Computed values

[r²SCAN] Y2Co2AlSn3 (space group Cm): mean Bader charge (Y) = 1.59 e, mean Bader charge (Co) = -1.28 e, mean Bader charge (Al) = 0.97 e, mean Bader charge (Sn) = -0.53 e
[r²SCAN] BiAuOTe (space group P4/nmm): electron effective mass = 0.18 m_e